DFT results

water attack on cluster-modeled GeSn (Ge(OH)<sub>3</sub>-SnH<sub>3</sub>) with Ge-Sn bond rupture in aqueous solution (3 further explicit waters, in pure water, associative path) was studied in ωB97M-V/SMD//B3LYP-D4 (remark: this method missed its lab check), where its gas-phase electronic contribution to the activation free energy at 25 °C equals 114.4 kJ mol⁻¹, its continuum solvation term of the activation Gibbs energy ΔG‡ at 25 °C equals -14.4 kJ mol⁻¹, its ZPE contribution to ΔG‡ at 25 °C equals -8.7 kJ mol⁻¹, its thermal enthalpy part of the Gibbs energy barrier at 25 °C equals -2.0 kJ mol⁻¹ and its entropy correction (-TΔS) to the Gibbs activation energy at 25 °C equals 47.6 kJ mol⁻¹.
Within ωB97M-V/SMD//B3LYP-D4, the solution-phase oxidation by HO<sub>2</sub>⁻ of the Si–Si linkage in SiH(OH)<sub>2</sub>–SiH<sub>3</sub> (a cluster mimicking silicon, with water as solvent) (3 further explicit waters, etchant at 1 mol/L, multistep oxidation) (remark: this method missed its lab check) is found to have a gas-phase electronic contribution to the activation free energy at 25 °C of 31.0 kJ mol⁻¹, a continuum solvation term of the activation Gibbs energy ΔG‡ at 25 °C of -1.4 kJ mol⁻¹, a ZPE contribution to ΔG‡ at 25 °C of -3.7 kJ mol⁻¹, a thermal enthalpy part of the Gibbs energy barrier at 25 °C of -0.8 kJ mol⁻¹ and an entropy correction (-TΔS) to the Gibbs activation energy at 25 °C of 3.3 kJ mol⁻¹.
Within ωB97M-V/SMD//B3LYP-D4, aqueous Ge–Ge hydrolysis of the germanium model cluster GeH(GeH<sub>3</sub>)(OH)–GeH<sub>3</sub> (3 further explicit waters, in pure water, direct path with no adduct) (remark: this method missed its lab check; ωB97M-V's barriers for Ge and SiGe are far above those from measured etch rates) is found to have a gas-phase electronic contribution to the activation free energy at 25 °C of 183.1 kJ mol⁻¹, a continuum solvation term of the activation Gibbs energy ΔG‡ at 25 °C of -77.4 kJ mol⁻¹, a ZPE contribution to ΔG‡ at 25 °C of -4.1 kJ mol⁻¹, a thermal enthalpy part of the Gibbs energy barrier at 25 °C of 1.4 kJ mol⁻¹ and an entropy correction (-TΔS) to the Gibbs activation energy at 25 °C of 38.7 kJ mol⁻¹.
Within ωB97M-V/SMD//B3LYP-D4, W–O bond scission in WO<sub>2</sub>(OH)-OWO<sub>2</sub>OH, a molecular model of WO<sub>3</sub>, via acidic hydrolysis with H<sub>3</sub>O⁺ in water (3 further explicit waters, etchant at 1 mol/L, hydrolysis) (remark: this method missed its lab check; probably too high, as the hydronium must stay beside the bond; the metal has fewer neighbors than in many solids, so may react far more easily than its film; the metal may hold too few waters; ωB97M-V's barriers on metals are below measured ones; forms with a further bridge, which can be much lower, were left out) is found to have a gas-phase electronic contribution to the activation free energy at 25 °C of 65.9 kJ mol⁻¹, a continuum solvation term of the activation Gibbs energy ΔG‡ at 25 °C of -21.0 kJ mol⁻¹, a ZPE contribution to ΔG‡ at 25 °C of 0.5 kJ mol⁻¹, a thermal enthalpy part of the Gibbs energy barrier at 25 °C of -2.7 kJ mol⁻¹ and an entropy correction (-TΔS) to the Gibbs activation energy at 25 °C of 5.0 kJ mol⁻¹.
Within ωB97M-V/SMD//B3LYP-D4, the splitting of the Ge-Ge bond by NH<sub>3</sub> under aqueous conditions in the GeH<sub>2</sub>(GeH<sub>3</sub>)-GeH<sub>3</sub> cluster representing germanium (3 further explicit waters, etchant at 1 mol/L, direct path with no adduct) (remark: this method missed its lab check; ωB97M-V's barriers for Ge and SiGe are far above those from measured etch rates) is found to have a gas-phase electronic contribution to the activation free energy at 25 °C of 169.9 kJ mol⁻¹, a continuum solvation term of the activation Gibbs energy ΔG‡ at 25 °C of -62.4 kJ mol⁻¹, a ZPE contribution to ΔG‡ at 25 °C of -5.8 kJ mol⁻¹, a thermal enthalpy part of the Gibbs energy barrier at 25 °C of -1.0 kJ mol⁻¹ and an entropy correction (-TΔS) to the Gibbs activation energy at 25 °C of 53.7 kJ mol⁻¹.
Within ωB97M-V/SMD//B3LYP-D4, the aqueous cleavage of the Ge-Ge bond of GeH(SiH3)2-GeH3 (a cluster model of SiGe) by OH⁻ (3 further explicit waters, etchant at 1 mol/L, direct path with no adduct) (remark: this method missed its lab check; ωB97M-V's barriers for Ge and SiGe are far above those from measured etch rates) is found to have a gas-phase electronic contribution to the activation free energy at 25 °C of -5.2 kJ mol⁻¹, a continuum solvation term of the activation Gibbs energy ΔG‡ at 25 °C of 77.5 kJ mol⁻¹, a ZPE contribution to ΔG‡ at 25 °C of -5.0 kJ mol⁻¹, a thermal enthalpy part of the Gibbs energy barrier at 25 °C of -0.2 kJ mol⁻¹ and an entropy correction (-TΔS) to the Gibbs activation energy at 25 °C of 50.5 kJ mol⁻¹.
the aqueous cleavage of the Si-O bond of Si-OH at a corner of the cage Si4O6, whose other corners bear H (a cluster model of SiO2) by HF with H3O⁺ (3 further explicit waters, etchant at 1 mol/L, its parts already together, associative path) was studied in ωB97M-V/SMD//B3LYP-D4 (remark: this method missed its lab check), where its gas-phase electronic contribution to the activation free energy at 25 °C equals 10.0 kJ mol⁻¹, its continuum solvation term of the activation Gibbs energy ΔG‡ at 25 °C equals -30.1 kJ mol⁻¹, its ZPE contribution to ΔG‡ at 25 °C equals 12.4 kJ mol⁻¹, its thermal enthalpy part of the Gibbs energy barrier at 25 °C equals -1.7 kJ mol⁻¹ and its entropy correction (-TΔS) to the Gibbs activation energy at 25 °C equals 59.6 kJ mol⁻¹.
Within ωB97M-V/SMD//B3LYP-D4, the wet-etch step in which HF in water breaks the Ga-O bond of the Ga<sub>2</sub>O<sub>3</sub> cluster model Ga(OH)F(H<sub>2</sub>O)-OGa(OH)<sub>2</sub>(H<sub>2</sub>O) (3 further explicit waters, etchant at 1 mol/L, a path on which the metal first binds the new group) (remark: this method missed its lab check; the metal has fewer neighbors than in many solids, so may react far more easily than its film; the metal may hold too few waters; ωB97M-V's barriers on metals are below measured ones; forms with a further bridge, which can be much lower, were left out) is found to have a gas-phase electronic contribution to the activation free energy at 25 °C of 19.4 kJ mol⁻¹, a continuum solvation term of the activation Gibbs energy ΔG‡ at 25 °C of 25.9 kJ mol⁻¹, a ZPE contribution to ΔG‡ at 25 °C of -5.4 kJ mol⁻¹, a thermal enthalpy part of the Gibbs energy barrier at 25 °C of -2.4 kJ mol⁻¹ and an entropy correction (-TΔS) to the Gibbs activation energy at 25 °C of 3.8 kJ mol⁻¹.
Sn-O bond scission in Sn(OH)<sub>3</sub>-OSi(OH)<sub>3</sub> (Sn silicate cluster model) by H<sub>2</sub>O<sub>2</sub> in water without O-O bond cleavage (3 further explicit waters, etchant at 1 mol/L, a path on which the metal first binds the new group) was studied in ωB97M-V/SMD//B3LYP-D4 (remark: this method missed its lab check; the metal has fewer neighbors than in many solids, so may react far more easily than its film; the metal may hold too few waters; ωB97M-V's barriers on metals are below measured ones; forms with a further bridge, which can be much lower, were left out), where its gas-phase electronic contribution to the activation free energy at 25 °C equals 43.4 kJ mol⁻¹, its continuum solvation term of the activation Gibbs energy ΔG‡ at 25 °C equals 6.0 kJ mol⁻¹, its ZPE contribution to ΔG‡ at 25 °C equals -0.4 kJ mol⁻¹, its thermal enthalpy part of the Gibbs energy barrier at 25 °C equals -3.1 kJ mol⁻¹ and its entropy correction (-TΔS) to the Gibbs activation energy at 25 °C equals 6.7 kJ mol⁻¹.
Within ωB97M-V/SMD//B3LYP-D4, aqueous-phase Si–C bond cleavage by H2O in Si(CH<sub>2</sub>SiH<sub>3</sub>)<sub>2</sub>(OH)-CH<sub>2</sub>SiH<sub>3</sub> (SiC or SiCO cluster model) (3 further explicit waters, in pure water, direct path with no adduct) (remark: this method missed its lab check) is found to have a gas-phase electronic contribution to the activation free energy at 25 °C of 179.1 kJ mol⁻¹, a continuum solvation term of the activation Gibbs energy ΔG‡ at 25 °C of -33.8 kJ mol⁻¹, a ZPE contribution to ΔG‡ at 25 °C of -5.0 kJ mol⁻¹, a thermal enthalpy part of the Gibbs energy barrier at 25 °C of 0.3 kJ mol⁻¹ and an entropy correction (-TΔS) to the Gibbs activation energy at 25 °C of 42.6 kJ mol⁻¹.
the aqueous cleavage of the Sn-O bond of Sn(OH)3-OSn(OH)3 (a cluster model of SnO2) by NH3 (3 further explicit waters, etchant at 1 mol/L, a path on which the metal first binds the new group) was studied in ωB97M-V/SMD//B3LYP-D4 (remark: this method missed its lab check; the metal has fewer neighbors than in many solids, so may react far more easily than its film; the metal may hold too few waters; ωB97M-V's barriers on metals are below measured ones; forms with a further bridge, which can be much lower, were left out), where its gas-phase electronic contribution to the activation free energy at 25 °C equals 85.6 kJ mol⁻¹, its continuum solvation term of the activation Gibbs energy ΔG‡ at 25 °C equals -35.0 kJ mol⁻¹, its ZPE contribution to ΔG‡ at 25 °C equals 2.5 kJ mol⁻¹, its thermal enthalpy part of the Gibbs energy barrier at 25 °C equals -2.0 kJ mol⁻¹ and its entropy correction (-TΔS) to the Gibbs activation energy at 25 °C equals 4.6 kJ mol⁻¹.
Within ωB97M-V/SMD//B3LYP-D4, aqueous Hf–N bond cleavage by H<sub>2</sub>O<sub>2</sub> (O–O bond intact) in the Hf(OH)<sub>3</sub>-NH<sub>2</sub> cluster model of an oxidized hafnium nitride surface (3 further explicit waters, etchant at 1 mol/L, a path on which the metal first binds the new group) (remark: this method missed its lab check; the metal has fewer neighbors than in many solids, so may react far more easily than its film; the metal may hold too few waters; ωB97M-V's barriers on metals are below measured ones) is found to have a gas-phase electronic contribution to the activation free energy at 25 °C of 13.7 kJ mol⁻¹, a continuum solvation term of the activation Gibbs energy ΔG‡ at 25 °C of 39.2 kJ mol⁻¹, a ZPE contribution to ΔG‡ at 25 °C of -3.9 kJ mol⁻¹, a thermal enthalpy part of the Gibbs energy barrier at 25 °C of -0.4 kJ mol⁻¹ and an entropy correction (-TΔS) to the Gibbs activation energy at 25 °C of 2.5 kJ mol⁻¹.